With r2SCAN, we obtain for the 193Ir Mössbauer resonance in intermetallic TiMnRuIr (space group F$\bar{4}$3m) an isomer shift against Ir metal (Ir) of 1.00 mm/s.

Calculations on intermetallic La$_{2}$Pt$_{3}$AuGa$_{4}$ (space group P$\bar{4}$m2) with r2SCAN yield a formation energy of -1.00 eV/atom.

With r2SCAN, we obtain for La2Pd3CuAl4 (space group P-4m2) a density of 6.54 g/cm³.

Calculations on the strontium nickel germanide SrNiGe (space group Pnma) with r2SCAN yield a resistivity times mean free path along worst axis of 51.8 ×10⁻¹⁶ Ω m².